- gaseous Al(iPr)2, name: diisopropylaluminium: binary-encounter-Bethe (BEB) theory on Hartree-Fock orbitals with an ωB97M-V threshold (remark: not checked against measurements) total electron-impact ionization cross section Q_ion(50 eV) 19.4 Å², total electron-impact ionization cross section Q_ion(70 eV) 20.1 Å², total electron-impact ionization cross section Q_ion(100 eV) 19.3 Å², total electron-impact ionization cross section Q_ion(200 eV) 14.9 Å², total electron-impact ionization cross section Q_ion(500 eV) 8.54 Å², total electron-impact ionization cross section Q_ion(1000 eV) 5.13 Å²
- baddeleyite (ZrO2), Sn dopant on a Zr site, charge +1, spin 1/2, about C1 symmetry, nucleus: O with 3 Zr at 2.05 to 2.22 Å, 2.65 Å from the atom with the most spin: HSE06 ¹⁷O A-tensor eigenvalue of smallest magnitude 0.25 MHz, ¹⁷O HFC principal value Aii (second largest in magnitude) -0.31 MHz, ¹⁷O HFC principal value Aii (greatest in magnitude) -42.3 MHz, core-polarization contribution to the ¹⁷O isotropic hyperfine coupling constant 12.0 MHz
- α-quartz SiO2, Cu interstitial defect, charge 0, spin 1/2, about C2 symmetry, nucleus: Cu with 2 O at 2.15 to 2.16 Å and 1 Si at 2.33 Å, part of the defect and with the most spin: HSE06 (remark: not checked against measurements; this charge is never the stable one; the sign means little, as η is near 1) nuclear quadrupole coupling constant e²qQ/h of ⁶³Cu 21.0 MHz, η 0.97
- the reaction 1/2 Ir(s) + H2O2(g) → 1/2 IrO2(s) + H2O(g): RPBE//rev-vdW-DF2 (remark: not checked against measurements) electronic contribution to the reaction energy -2.03 eV, free energy of reaction, ΔGr, at 200 °C and a partial pressure of 1 bar for each gas -1.90 eV, free energy of reaction, ΔGr, at 300 °C and a partial pressure of 1 bar for each gas -1.87 eV, free energy of reaction, ΔGr, at 400 °C and a partial pressure of 1 bar for each gas -1.83 eV
- the reaction CHC* → CH* + C* on Ru(0001) precovered with 5.9 I per nm², 1.02 nm² cell: rev-vdW-DF2 length of the breaking C-C bond at the TS 1.98 angstrom, modulus of the imaginary harmonic frequency of the transition structure on a rigid slab 447 cm^-1, q_Bader(ads) at the TS -0.83 e, ΔZPE‡ (forward) -0.05 eV
- thermal ALD of Ir on Ir(111) from Ir(Me-amd)(CO)2, then (CH3)3CNH2, doses: 10 Pa for 2 s then 100 Pa for 10 s, with 5 s purges, Me-amd: N,N'-dimethylacetamidinate: a mean-field microkinetic model on r2SCAN+rVV10//rev-vdW-DF2 (worse than guessing on published processes) (remark: this model missed its lab check; the model has no sink for the precursor's carbon, so any that stays limits growth; unlimited, CVD-like growth from an endless supply of gas, with solid C favoured) net growth per cycle (GPC) of Ir at 400 °C 4.8 atoms/nm²
- SiO2 on Si(001) (model 3), O atom (bonded to 2 Si at 1.62 to 1.65 Å with an angle of 149°; 1.6 Å from the defect's centre; 0.3 Å into the Si from the interface) at a regular Si-Si bond with added 2 F (charge 0; 0.6 Å into the Si from the interface) in a stack: PBEsol ΔSCF on HSE06 geometries (remark: atoms' shifts narrowly missed their lab check; one small model of the interface; atoms move off their sites; includes this model's interface dipole) oxygen 1s binding energy minus its average over the interior of the amorphous SiO2 lacking the defect -0.81 eV, oxygen 1s chemical shift excluding final-state screening, referred to the average photoemission line inside the amorphous SiO2 film without the defect 0.31 eV, O 1s final-state shift, referenced to the mean peak position in the interior of the pristine amorphous SiO2 -1.12 eV
- [FeF4]²⁻(aq), distorted tetrahedral, quintet: ωB97M-V/SMD//B3LYP-D4 with no outer waters partial charge on Fe from IAO population analysis 1.42 e, mean IAO ligand charge ⟨q(F)⟩ -0.85 e, spin population ρs(Fe) 3.75
- theta-Al2O3, vacancy-assisted diffusion of substitutional F on O sites, path: the lowest for long-range travel along one line, charge +3: PBEsol (remark: the pair may not be bound; not checked against measurements) diffusion energy barrier 1.78 eV
- a-In–Ga–Zn–O with cation ratio In:Ga:Zn = 1:2:1, O atom (neighbours Ga at 1.83 Å (which has 4 O), Ga at 1.85 Å (4 O), Zn at 1.99 Å (4 O); 3.11 Å from the defect) at an O vacancy (charge +2; the missing O was bonded to 3 Ga; nearest metals Ga at 2.5 Å, Ga at 2.6 Å, Ga at 2.8 Å, Zn at 3.5 Å and Ga at 3.6 Å): r2SCAN ΔSCF (remark: not checked against measurements; a learned potential made the glass; includes a lasting rearrangement of the glass; without the cell's charged background, about 0.2 eV higher per unit of positive charge) O 1s BE shift vs. mean O BE of the defect-free film 0.42 eV
- loss of one H atom from adsorbed CH2 to the surface, forming CH* and H*, on Al-terminated CuAl2(001) (θ phase): optB88-vdW//rev-vdW-DF2 (remark: not checked against measurements) ΔE_rxn (species adsorbed separately) 0.30 eV
- vacuum-separated Hf0.5Zr0.5O2 (010) slab containing 6 cation planes and constructed from the non-centrosymmetric orthorhombic structure (space group Pca2_1), c as the polar axis, Hf layers alternating with Zr layers, each surface carrying 2 adsorbed H2O per 27 Å²: one-shot HSE06 on r2SCAN+rVV10 orbitals and geometries (remark: not checked against measurements; sensitive to the arrangement of H; the k-mesh can miss a band edge) mean electron affinity χ of the two faces, referenced to the bulk conduction band minimum 1.96 eV
- uncharged aqueous species [Ni(H2PO4)2(H2O)4], octahedral, triplet, ligand bound by 2 phosphoryl O, protonated at phosphoryl O ×4; ligand, in any protonation state: phosphate: B3LYP-D4/C-PCM with no outer waters shortest bond length from Ni to the ligand's phosphoryl O 2.069 Å, longest bond length from Ni to the ligand's phosphoryl O 2.093 Å, shortest nickel–water bond length 2.095 angstrom, maximum Ni–O distance to coordinated water 2.107 angstrom
- Rh thermal ALD on Rh(211) with Rh(C2H4)2(acac) as precursor, O3 as first co-reactant and H2 as second co-reactant, doses: 10 Pa for 2 s then 100 Pa for 10 s then 100 Pa for 10 s, with 5 s purges, acac: acetylacetonate: a mean-field microkinetic model on r2SCAN+rVV10//rev-vdW-DF2 (worse than guessing on published processes) (remark: this model missed its lab check; every site acts as a step edge in the model; the model has no sink for the precursor's carbon, so any that stays limits growth; no sign that the precursor is stable; saturation is unsure, as dense layers rebuild the surface; the slab's lower magnetic state isn't used; the window has gaps) upper temperature limit of the ALD window (scanned from 50 to 400 °C) 400 °C
- the gas-phase reaction NH2Cl → NHCl + H: ωB97M(2)//PBE0-D3(BJ) (remark: not checked against measurements) bond dissociation enthalpy at 298 K 384.4 kJ/mol
- a (001) superlattice of rutile TiO2 and GeO2, 1 and 3 cation planes in turn, stress-free, space group Cmmm, the ideal rutile cell's axes a ≤ b: LDA (remark: the same calculation in PBEsol on the r2SCAN+rVV10 structure missed its lab check) aa component of the electronic dielectric tensor 4.89, ε∞ (E ∥ b) 4.89, optical dielectric constant along the c axis 5.54